InGaZnO4 [P2/m], N on O's site next to Si on Ga's site, Ga and Zn ordered in rows, charge +1, spin 1/2, on the O site with 2 Ga and 2 Zn at a mean 2.03 Å, about C1 symmetry, nucleus: In with 6 O at 2.13 to 2.28 Å, 3.26 Å from the atom with the most spin; PBEsol on HSE06 geometries (remark: the sign means little, as η is near 1); indium-115 quadrupole coupling constant eQV_zz/h: 164 MHz
bixbyite In2O3 [Ia-3], vacancy of In next to a vacancy of O, charge 0, spin 1/2, on the In site with 6 O at a mean 2.19 Å, about C1 symmetry, nucleus: In with 6 O at 2.13 to 2.24 Å, 4.74 Å from the atom with the most spin; PBEsol on HSE06 geometries (remark: this charge is never the stable one); indium-115 quadrupole coupling constant eQV_zz/h: -86.7 MHz; net unpaired spin inside the atomic Voronoi polyhedron: 0.002 electrons